| Formula | Symmetry | System | Theory | Remark | E_form (EF at midgap) [eV] |
|---|---|---|---|---|---|
| rhombohedral TeSe₂ | R3̄m | Te interstitial, in the growth environment that most promotes this defect | r2SCAN+rVV10 with HSE06 band edges | further charges may be stable | 0.47 |
| cubic Ba₂PtZrO₆ | Fm3̄m | Pt on the Zr site, in the growth environment that most promotes this defect | r2SCAN with HSE06 band edges | further charges may be stable | 2.36 |